Computed values

PBEsol run on Co4GeSi in P-6m2 finished: mass per unit volume = 8.695 g cm⁻³, average nearest-neighbor distance = 2.300 Å, a-axis lattice constant = 3.898 Å, unit-cell parameter c = 4.883 Å, average first-shell bond length around the Co site = 2.504 Å
rev-vdW-DF2 run on WCrTe4 (tungsten chromium telluride) in P-6m2 finished: mass per unit volume = 8.088 g cm⁻³, average nearest-neighbor distance = 2.712 Å, a-axis lattice constant = 3.580 Å, unit-cell parameter c = 13.80 Å, mean distance between the tellurium site and the 3 closest atoms = 2.712 Å
PBE run on Cu2OSe in P-6m2 finished: mass per unit volume = 6.965 g cm⁻³, average nearest-neighbor distance = 2.304 Å, a-axis lattice constant = 3.219 Å, unit-cell parameter c = 5.899 Å, mean distance between the oxygen site and the 6 closest atoms = 2.228 Å
PBEsol run on cubic GeTe in Fm-3m finished: mass per unit volume = 6.454 g cm⁻³, average nearest-neighbor distance = 2.953 Å, a-axis lattice constant = 5.907 Å, mean distance between the germanium site and the 6 closest atoms = 2.953 Å [expt.: density = 6.14 g/cm³ (halite), a = 6.02 Å (cubic)]